DFT results

Calculations on Sc₂Ir₄GaSi₃ in #115 with r²SCAN yield a bulk modulus of 195 GPa. With r²SCAN, we obtain for NbMn₄Fe in #216 a plasma frequency of 2.29 eV, a rms Fermi velocity of 1.99 ×10⁵ m/s and a resistivity times mean free path of 19.7 ×10⁻¹⁶ Ω m². Calculations on TbHoCF₂ in #156 with r²SCAN (remark: 4f levels left out) yield a calculated least direct gap of 1.52 eV. With r²SCAN, we obtain for Sc₆MgIn in #123 a width of hyperbolic range of 0.00 eV and a mean interband ε2 from 800 to 2500 nm of 37. Calculations on Ca₃Ag₅Ga₆ in #71 with r²SCAN yield a formation energy of -0.30 eV per atom. Calculations on Ba₂Bi₂O₂Se₃ in #12 with r²SCAN+rVV10 yield an elastic constant (C11) of 65.5 GPa, an elastic constant (C12) of 36.9 GPa, an elastic constant (C13) of 26.2 GPa, an elastic constant (C22) of 94.0 GPa, an elastic constant (C23) of 20.1 GPa and an elastic constant (C33) of 79.7 GPa. With r²SCAN, we obtain for Ca₂NiRh₄As₃ in #115 a mean Bader basin volume (Ca) of 13.0 Å³, a mean Bader basin volume (Ni) of 13.5 Å³, a mean Bader basin volume (Rh) of 19.3 Å³ and a mean Bader basin volume (As) of 18.5 Å³. Calculations on Ti₂FeIr₂CuIn₂ in #115 with r²SCAN yield a net magnetic moment of 0.00 μB per atom. With r²SCAN+U, we obtain for MnCrVO4 in Imma an electrons per atom (filled shells, Mn 3d) of 5.2, a band centre from the valence band top (filled shells, Mn 3d) of -3.10 eV, an electrons per atom (filled shells, Cr 3d) of 4.1, a band centre from the valence band top (filled shells, Cr 3d) of -3.05 eV, an electrons per atom (filled shells, V 3d) of 3.1 and a band centre from the valence band top (filled shells, V 3d) of -2.43 eV. Calculations on Ti2AsN in R3m with r²SCAN yield a nearest neighbours (Ti–N) of 2.10 Å and a nearest neighbours (Ti–As) of 2.59 Å. With r²SCAN, we obtain for Ba₅Si in #12 an elastic constant (C11) of 19.2 GPa, an elastic constant (C12) of 5.7 GPa, an elastic constant (C13) of 4.3 GPa, an elastic constant (C22) of 33.3 GPa, an elastic constant (C23) of 5.4 GPa and an elastic constant (C33) of 14.4 GPa. Calculations on Sr₂PbBiP in #11 with r²SCAN+rVV10 yield a mean electron effective mass of 0.17 electron masses. Calculations on ordered PbTe₀.₅Se₀.₂₅S₀.₂₅ in #10 with r²SCAN+rVV10 yield a hole mass (along [101]) of 0.14 m_e, a hole mass (along b) of 0.15 m_e and a hole mass (along [10−1]) of 0.19 m_e. Calculations on mozartite CaMnSiO₄(OH) with r²SCAN+U yield an effective density of valence states at 300 K of 2.7e+19 per cm³, a distance to the next valence band of its spin of 0.36 eV and a distance to the valence top of the other spin of 1.88 eV. With r²SCAN, we obtain for Cr2NiRu in P4/mmm a plasma frequency of 5.76 eV, a rms Fermi velocity of 3.76 ×10⁵ m/s, a resistivity times mean free path of 6.26 ×10⁻¹⁶ Ω m², a lowest plasma frequency of 5.50 eV, a highest plasma frequency of 6.24 eV and a resistivity times mean free path along best axis of 5.33 ×10⁻¹⁶ Ω m². Calculations on Mg₂CoB₆ in #55 with r²SCAN yield a field gradient Vzz (Co) of 7.77 ×10²¹ V/m², a field gradient's asymmetry (Co) of 0.27, a quadrupole coupling size (Co) of 78.9 MHz and a highest NQR line (Co) of 16.8 MHz. With r²SCAN, we obtain for La3YPd12 in P4/mmm an interband ε2 (3 eV) of 19 and an interband ε2 (5 eV) of 12. Calculations on Pd5Pt2Au2 in P-1 with r²SCAN yield a net magnetic moment of 0.23 μB per atom. Calculations on Ga₂ZrCl₆ in #14 with r²SCAN+rVV10 yield a mean electron effective mass of 2.30 electron masses. Calculations on BaAg2GeF8 in P2/m with HSE06 yield a calculated least direct gap of 3.83 eV and a calculated band gap with spin-orbit coupling of 3.79 eV. Calculations on Rb2ZrS4 in Pbca with r²SCAN+rVV10 shifted to the HSE06 gap yield a refractive index at long wavelengths of 2.19, an electronic permittivity of 4.81, a refractive index at 589 nm of 2.35, a birefringence at long wavelengths of 0.144, a birefringence at 589 nm of 0.226 and a Abbe number of 7.8. With r²SCAN, we obtain for Sr₂MgAu₃Al₄ in #115 a mean Bader basin volume (Sr) of 19.1 Å³, a mean Bader basin volume (Mg) of 7.7 Å³, a mean Bader basin volume (Au) of 37.1 Å³ and a mean Bader basin volume (Al) of 15.1 Å³. With r²SCAN, we obtain for ScIr₇ in #225 an electrons per atom (filled shells, Sc 3d) of 2.0, a band centre from the Fermi level (filled shells, Sc 3d) of -3.39 eV, an electrons per atom (filled shells, Ir 5d) of 7.9 and a band centre from the Fermi level (filled shells, Ir 5d) of -3.58 eV. Calculations on Sc₁₃Ga₂ in #2 with r²SCAN yield a mean Bader basin volume (Sc) of 20.7 Å³ and a mean Bader basin volume (Ga) of 36.1 Å³. With r²SCAN, we obtain for Pd₇Sn in #225 an electrons per atom (filled shells, Pd 4d) of 9.3, a band centre from the Fermi level (filled shells, Pd 4d) of -2.53 eV, an electrons per atom (filled shells, Sn 5s) of 1.3, a band centre from the Fermi level (filled shells, Sn 5s) of -8.00 eV, an electrons per atom (filled shells, Sn 5p) of 2.4 and a band centre from the Fermi level (filled shells, Sn 5p) of -4.24 eV. Calculations on Cs₃K₂IrO₆ in #12 with r²SCAN yield a states at the Fermi level of 0.50 per eV per atom. Calculations on ScCrMn in #38 with r²SCAN yield an electrons per atom (filled shells, Sc 3d) of 1.8, a band centre from the Fermi level (filled shells, Sc 3d) of -1.50 eV, an electrons per atom (filled shells, Cr 3d) of 5.0, a band centre from the Fermi level (filled shells, Cr 3d) of -2.04 eV, an electrons per atom (filled shells, Mn 3d) of 5.6 and a band centre from the Fermi level (filled shells, Mn 3d) of -3.02 eV. Calculations on C₁₂H₁₄N₂O₃S₃ in #2 with r²SCAN with spin–orbit coupling yield a valence spin splitting of 0.00 meV, a valence spin splitting coefficient α of 0.00 eV Å, a conduction spin splitting of 0.00 meV and a conduction spin splitting coefficient α of 0.00 eV Å. Calculations on C₈H₈ClNO₂ in #4 with r²SCAN+rVV10 shifted to the HSE06 gap yield an onset of direct absorption at 1 per μm of 3.59 eV, a calculated onset above band gap of 0.19 eV, an onset of direct absorption at 10 per μm of 3.60 eV, a direct absorption at 589 nm of 0.00 per μm and an efficiency of an ideal solar cell 0.5 μm thick by direct absorption of 0.8 %. With r²SCAN, we obtain for ZrPd in Pmma a width of hyperbolic range of 0.00 eV and a mean interband ε2 from 800 to 2500 nm of 37. Calculations on Ra₂GdPaO₆ in #225 with HSE06 yield a calculated band gap of 5.35 eV. With r²SCAN, we obtain for YGa₃ in #166 an electrons per atom (filled shells, Y 4d) of 2.3, a band centre from the Fermi level (filled shells, Y 4d) of -2.57 eV, an electrons per atom (filled shells, Ga 4s) of 1.1, a band centre from the Fermi level (filled shells, Ga 4s) of -6.22 eV, an electrons per atom (filled shells, Ga 4p) of 2.0 and a band centre from the Fermi level (filled shells, Ga 4p) of -3.42 eV.